DFT-PBEsol predicts that AgSn₂ in Fm3̄m, #225 (remark: doubtful) has a density of states N(E) averaged over approximately E_F ± 0.2 eV of 0.534 states/eV per atom and a mean Fermi speed of 10.22 10⁵ m/s.